With ωB97M-V//ωB97X-D3(BJ), we obtain for the gas-phase dissociative ionization e⁻ + Hf(OMe)4(SMe2) → Hf(OMe)4⁺ + Me2S + 2 e⁻ (remark: not checked against measurements) a thermochemical threshold energy at 0 K of 9.54 eV.

Calculations on an O atom (of a hydroxyl; neighbours Zn at 2.08 Å (which has 4 O), In at 2.17 Å (6 O), Zn at 2.21 Å (6 O); H at 0.972 Å; 0.97 Å from the defect) at interstitial H (charge +1; as a hydroxyl; nearest metals Zn at 2.5 Å, In at 2.6 Å, Zn at 2.7 Å, Ga at 2.9 Å and Zn at 2.9 Å) in a-In–Ga–Zn–O with cation ratio In:Ga:Zn = 2:1:1 (1 eV broadening, energy scale calibrated to ZnO's measured peak) with r²SCAN with a full core hole (remark: not checked against measurements; a learned potential made the glass; includes a lasting rearrangement of the glass) yield a peak cross-section of the O K-edge absorption (the only peak) of 1.49 Mb.

Calculations on a hydroxyl's H at interstitial H (charge -1; with two electrons trapped on metals) in amorphous InZnO_x (In/Zn = 1/1) with r2SCAN meta-GGA (remark: such values missed their lab check, which had only other elements; a learned potential made the glass; most sites may ionize in a larger cell; some sites aren't minima in HSE06; most sites include a lasting rearrangement of the glass; most sites are probably less stable than at charge +1) yield a size of the quadrupole coupling C_Q of ²H (mean over 30 sites) of 0.232 MHz, a size of the quadrupole coupling C_Q of ²H (lowest of 30 sites) of 0.132 MHz, a size of the quadrupole coupling C_Q of ²H (highest of 30 sites) of 0.292 MHz, a scatter (1σ) of the size of the quadrupole coupling C_Q of ²H (over 30 sites) of 0.050 MHz, a size of the quadrupole coupling C_Q of ²H (mean over the 4 sites where its O is bonded to 2 In) of 0.234 MHz and a size of the quadrupole coupling C_Q of ²H (mean over the 8 sites where its O is bonded to 2 In and 1 Zn) of 0.218 MHz.

Calculations on acac ligand detachment from Ir(acac)3* to give Ir(acac)2* + acac* on Ir(211) with B preadsorbed at 2.2 × 10¹⁴ atoms/cm² (1.82 nm² cell, acac: acetylacetonate) with harmonic transition-state theory on rev-vdW-DF2 (remark: this method missed its lab check on clean surfaces' barriers; DFT didn't follow the whole path; may be too fast, as any rise to the separated fragments isn't counted) yield a log10 of the forward rate constant in s⁻¹ (200 °C) of 5.6, a log10 of the forward rate constant in s⁻¹ (300 °C) of 6.7, a log10 of the forward rate constant in s⁻¹ (400 °C) of 7.5 and a log10 of the reaction probability per collision from the gas (300 °C) of 0.0.

With RPBE//rev-vdW-DF2, we obtain for the elementary step SiBr₄* → SiBr₃* + Br* on the Si-terminated (110) surface of Mo₃Si at a preadsorbed Si coverage of 11.8 nm⁻² (1.35 nm² cell) (remark: the saddle is mainly another motion than the bond's breaking) an energy of the transition state relative to the gas-phase reactant of 0.77 eV.

With harmonic transition-state theory on rev-vdW-DF2, we obtain for the reaction SiCl4* → SiCl3* + Cl* on Ni-terminated δ-Ni2Si(100) (axes b < a < c) precovered with 5.7 Cl per nm² (1.05 nm² cell) (remark: this method missed its lab check on clean surfaces' barriers; any barrier to entering the layer is left out; DFT didn't follow the whole path; may be too fast, as any rise to the separated fragments isn't counted) a log10 of the reaction probability per collision from the gas (300 °C, if the layer doesn't block it) of -4.7.

Calculations on Ca on Ga's site next to Hf on Ga's site in β-Ga2O3 (C2/m) (in its lowest form at each charge) with HSE06 hybrid DFT (remark: not checked against measurements) yield a lowest principal value of the elastic dipole (positive if it expands the crystal) (charge 0) of 20.8 eV, a middle principal value of the elastic dipole (positive if it expands the crystal) (charge 0) of 23.4 eV and a highest principal value of the elastic dipole (positive if it expands the crystal) (charge 0) of 26.0 eV.

With HSE06 on r²SCAN+rVV10 geometries, we obtain for an unsupported (0001) film of hexagonal (P-3m1) La₂O₃, 4 cation layers thick (indexed on a 3.9 × 3.9 × 6.1 Å cell, 2×2 cell, with 1 H2O taken up on each face per 53 Å² cell) (remark: not checked against measurements; it may have no barrier to the lower form; sensitive to the arrangement of H; only metastable; the k-mesh can miss a band edge) an electron affinity (from the bulk band edge, mean of both faces) of 0.29 eV.

With HSE06-D3(BJ) on r²SCAN+rVV10 geometries, we obtain for one F atom on substrate-free graphene with a hexagonal six-vacancy cluster and O_C substitutions at its 6 rim sites (remark: barely checked against measurements) a binding energy (at its deepest site, against the free atom, positive if bound) of 2.20 eV, an energy relative to ½ F2 (at its deepest site) of -1.44 eV and an energy relative to an adatom on the pristine sheet (at its deepest site) of -0.96 eV.

Calculations on the etch step (*C)3Si(OH) + H2O(g) → (*C)2Si(OH)2 + *CH (H2O breaking the Si-C back bond) on H-terminated 4H-SiC(0001) (one H per surface Si atom) (0.98 nm² cell) with HSE06-D3(BJ)//r²SCAN+rVV10 with a ωB97M-V cluster correction (remark: r2SCAN+rVV10 missed its lab check on barriers; on the hexagonally stacked one of this polytype's two terraces) yield an activation barrier (from the adsorbed state) of 3.15 eV, a transition-state energy (relative to the separated reactants) of 2.80 eV and a reverse barrier of 1.44 eV.

Calculations on Ta on Zr's site next to a vacancy of O in monoclinic ZrO2 (P21/c) (charge 0, spin 1/2, on the O site with 4 Zr at a mean 2.21 Å, about C1 symmetry, nucleus: O with 4 Zr at 2.11 to 2.34 Å, 3.89 Å from the atom with the most spin) with HSE06 hybrid DFT yield a principal ¹⁷O hyperfine value (smallest in size) of -0.47 MHz, a principal ¹⁷O hyperfine value (middle in size) of -0.81 MHz, a principal ¹⁷O hyperfine value (largest in size) of -6.38 MHz and a core-polarization part of the isotropic ¹⁷O hyperfine coupling of 1.18 MHz.

With RPBE on r²SCAN geometries, we obtain for In solute in tungsten carbide (P-6m2, hexagonal) (rich limits set by the pure elements or spontaneous vacancies, ignoring other compounds) (remark: the same calculation in r2SCAN missed its lab check; this route is in doubt) an equilibrium activation energy of diffusion by C vacancies, from its most stable site (W-rich) of 9.07 eV and an equilibrium activation energy of diffusion by C vacancies, from its most stable site (C-rich) of 10.28 eV.

Calculations on a Zn atom (bonded to 4 O and 1 H; to 4 O without the defect; 1.93 Å from the defect) at an O vacancy holding one H (charge -1; as H on metal; the missing O was bonded to 1 In, 1 Ga and 1 Zn; nearest metals Ga at 1.8 Å, Zn at 1.9 Å, Zn at 2.5 Å, In at 2.7 Å and Ga at 3.6 Å) in a-In–Ga–Zn–O with cation ratio In:Ga:Zn = 2:1:2 with HSE06 on r²SCAN geometries (remark: such values missed their lab check; a learned potential made the glass; it may ionize in a larger cell; metals trap two of the electrons, and in HSE06 such forms are almost never as stable as charge +1) yield a quadrupole coupling C_Q of ⁶⁷Zn of 17.3 MHz.

With HSE06-D3(BJ)//r²SCAN+rVV10 with a ωB97M-V cluster correction, we obtain for the reaction O-Sn(NMe2)3* + H2S → O-Sn(NMe2)2(SH)* + HNMe2 (co-reactant's ligand exchange; following O-H* + Sn(NMe2)4 → O-Sn(NMe2)3* + HNMe2; the grafted Sn is bonded to one O of the surface) on (101) surface of α-cristobalite SiO₂ with 4.9 Q³ silanols per nm² (1.63 nm² cell) (remark: r2SCAN+rVV10 missed its lab check on barriers) an activation barrier (from an intermediate) of 0.25 eV, a transition-state energy (relative to the separated reactants) of -0.29 eV, a reverse barrier (largest rise from a minimum to a saddle) of 0.36 eV and an overall barrier (largest rise from any state to a later one, desorption included) of 0.25 eV.

Calculations on a surface Zn atom (bonded to 5 O; 1.1 Å below the adsorbate-free surface's top heavy atom) beside intact adsorbed N2H4 on hydroxylated wurtzite ZnO(0001), with 5.6 bridging OH per nm² (coverage 0.92 per nm²) with r²SCAN ΔSCF on r²SCAN+rVV10 geometries (remark: the slab has an unscreened polarization field; the slab's own field lowers the top's lines by roughly 0.2 eV against the substrate's; its calibration, in a metal, may not carry over; a bond of the surface opens) yield a core-level Zn 2p3/2 binding energy (from the vacuum level of the adsorbate-free surface, calibrated to one measured line) of 1024.21 eV.

Calculations on an ordered monolayer of the carboxylic acid C7H6O2 (R-COOH → RCOO* + ½ H2, R = phenyl) on bare Al(111) (4.84 molecules per nm², 2 per cell) with BEEF-vdW on rev-vdW-DF2 geometries (remark: not checked against measurements) yield a work function of the uncoated surface of 4.28 eV.

With LAK on r²SCAN geometries, we obtain for an O atom (bonded to 4 In; 2.77 Å from the defect) at an O vacancy holding one H (charge -1; as H on metal; the missing O was bonded to 3 In and 1 Zn; nearest metals In at 1.9 Å, In at 2.1 Å, In at 2.6 Å, Zn at 2.7 Å and In at 2.9 Å) in amorphous InZnO_x (In/Zn = 2/1) (remark: such values missed their lab check; a learned potential made the glass; it may ionize in a larger cell; metals trap two of the electrons, and in HSE06 such forms are almost never as stable as charge +1) a quadrupole coupling C_Q of ¹⁷O of -1.81 MHz.

With HSE06 on r²SCAN+rVV10 geometries, we obtain for polar orthorhombic (Pca21) Hf0.5Zr0.5O2 with Ge on 6.25% of the cation sites and Ce on 6.25% of the cation sites (stress-free, one quasi-random Hf14Zr14Ge2Ce2O64 cell, uniform polarization reversal through the tetragonal structure) a computed band gap (at the transition state) of 3.91 eV.

Calculations on the ligand transfer O* + MoF6 → O-MoF5* + F*, which hands F to a top Ti atom (originally bonded to 5 O) on bare rutile TiO2(110) (1.15 nm² cell) with r²SCAN+rVV10 (remark: sensitive to the slab's thickness) yield a Bader charge of the reacting Ti atom at the transition state of 2.36 e, a Bader charge of the reacting O atom at the transition state of -1.09 e, a Bader charge of the reacting Mo atom at the transition state of 3.21 e and a Bader charge of the reacting F atom at the transition state of -0.65 e.

Calculations on an O atom (bonded to 1 Ga and 2 Zn at 1.85 to 1.97 Å) (the lower in coupling of 2 such) in a-In–Ga–Zn–O with cation ratio In:Ga:Zn = 1:3:6 (defect-free, quenched sample 6) with HSE06 on r²SCAN geometries (remark: such values missed their lab check; a learned potential made the glass) yield a quadrupole coupling C_Q of ¹⁷O of 3.63 MHz.

With r²SCAN on HSE06 geometries, we obtain for Lu substituting for Hf next to W substituting for Hf in m-hafnia (charge 0, spin 1/2, about C1 symmetry, nucleus: O with 1 W at 1.96 Å, 1 Hf at 2.04 Å and 1 Lu at 2.17 Å, 1.96 Å from the atom with the most spin) (remark: in a test radical the isotropic part was over 25% off the all-electron value) an isotropic ¹⁷O hyperfine coupling a of -1.13 MHz and an axial ¹⁷O hyperfine coupling b (A∥ = a + 2b) of -4.00 MHz.

Calculations on Re substituting for Al in YAG (YAG) (on the 16a site with 6 O neighbours at a mean 1.92 Å) with r²SCAN with HSE06 band edges (remark: spin-orbit coupling matters here, and is left out; less sure for a partly filled d or f shell; the host's gap may be too narrow) yield a transition level above valence band (+2/+1) of 2.20 eV, a transition level below conduction band (+2/+1) of 4.05 eV, a transition level above valence band (+1/0) of 4.91 eV and a transition level below conduction band (+1/0) of 1.34 eV.

Calculations on Sn solute in tantalum hemicarbide (P-3m1, trigonal) (rich limits set by the pure elements or spontaneous vacancies, ignoring other compounds) with PBEsol on r²SCAN geometries (remark: the same calculation in r2SCAN missed its lab check) yield an equilibrium activation energy of diffusion by Ta vacancies, from its most stable site (Ta-rich) of 8.75 eV and an equilibrium activation energy of diffusion by Ta vacancies, from its most stable site (C-rich) of 7.75 eV.

With harmonic transition-state theory on rev-vdW-DF2, we obtain for I loss from SiH₂I₂* to give SiH₂I* and I* on the Si-terminated (112) facet of tetragonal-phase MoSi₂ already carrying 14.5 F adatoms per nm² (1.24 nm² cell) (remark: this method missed its lab check on clean surfaces' barriers; the surface itself rearranges; the layer rearranges into a higher form than its reference, and a lower one may exist; the layer has a lower arrangement that the search missed; may include a further rebuilding of the surface; only an estimate, as no saddle converged) a log10 of the backward rate constant in s⁻¹ (300 °C, per site at unit coverages) of -25.9.